DFT results

When the (11-20) surface plane of Al₂NP [R-3m] (6.3 Å thick) is calculated with DFT-PBEsol, the mean distance to the nearest neighbour is 2.012 Å, the distance between the film's outermost nuclei is 6.253 Å and the shortest distance between two atoms is 1.879 Å.
We ran DFT-r2SCAN on Si-site Al (site 1 of 4) in Si₄CGe₃ [R3m] (25% Al substitution) and found that its density of states within about 0.4 eV of the Fermi level is 0.175 states/eV per atom.
We ran DFT-PBE on ZnAlInSe₄ [I-4] and found that its calculated band gap is 1.48 eV.
When a neutral interstitial H atom in luzonite-type AlGa₃As₄ (calculated in a cell of 64 atoms) is calculated with DFT-PBEsol, the calculated widest gap near the Fermi level is 0.805 eV and the calculated gap between filled and empty levels is 0.000 eV. As measured, Ga0.75Al0.25As (alloy, F-43m) has a band gap of 1.81 eV (film, 300 K, direct, reflectivity).
When a sheet of Cr2IBr5 is calculated with DFT-PBEsol, the formation energy is -0.87 eV per atom.
We ran DFT-PBE on Ti-site Hf (15-fold site) in Ti₃Co₂NiSi₃ [Amm2] (sublattice concentration 1/12) and found that its density of states within about 0.4 eV of the Fermi level is 0.755 states/eV per atom.
When the (11-20) surface plane of WZ gallium(III) arsenide (6.0 Å thick) is calculated with HSE06@PBE, the calculated band gap is 1.43 eV. In the lab, bulk GaAs (phase not stated) shows a band gap of 1.43 eV (near room temperature).
When the (0001) surface plane of corundum-type indium sesquioxide (7.3 Å thick) is calculated with revPBE, the ionization energy is 6.59 eV. Measurements on In2O3 (Ia-3) find an ionisation energy of 8.15 eV.